Within binary-encounter-Bethe (BEB) theory on Hartree-Fock orbitals with an ωB97M-V threshold, gaseous SbCl2(NHMe) (name: dichloro(methylamido)antimony) (remark: not checked against measurements) is found to have an electron-impact TICS at 10 eV of 0.0763 Å².
gaseous MgI(OH) (name: hydroxoiodomagnesium) was studied in binary-encounter-Bethe (BEB) theory on G0W0 levels//ωB97X-D3(BJ) (remark: not checked against measurements), where its electron-impact TICS at 10 eV equals 0.0352 Å², its electron-impact TICS at 12 eV equals 1.12 Å², its electron-impact TICS at 15 eV equals 3.15 Å², its electron-impact TICS at 20 eV equals 5.70 Å², its electron-impact TICS at 30 eV equals 8.62 Å² and its electron-impact TICS at 50 eV equals 10.3 Å².